Calculated properties

trigonal Ga5SbP6 in #156, on the lattice of Ga5AlP6; GGA-PBEsol; average nearest-neighbor distance ⟨d_NN⟩: 2.321 angstrom; Sb-site bond length averaged over the 4 nearest neighbours: 2.632 angstrom
SnSi4Ge5 in Cm, +0.75% uniaxial strain along [010]; GGA-PBEsol; largest Sn–ligand distance in the first coordination shell: 2.624 angstrom
trigonal ScInAlN3 in #156, on the lattice of ScGaAlN3; GGA-PBEsol; static dielectric constant: 23.4
monoclinic TaPtS4 in #10; optB88-vdW; DOS near E_F (about ±0.2 eV): 0.567 states/eV per atom
Ga2SeS in P21/m; PBE+D3(BJ); E_f: -0.57 eV/atom
monoclinic SiGe in #6, -1% uniaxial strain along [001]; MACE-MPA-0 (machine-learned potential); E_strain: 0.806 meV per atom; longitudinal stress in uniaxial tension (+) or compression (−): -1.186 GPa
cubic Li2MgIn in #225; PET-MAD-S 1.6 (machine-learned potential) (remark: without LO-TO splitting); highest Γ-point phonon frequency: 341 cm-1
Al2Pd3 in Fmmm; r²SCAN; average volume per atom: 14.3 Å3/atom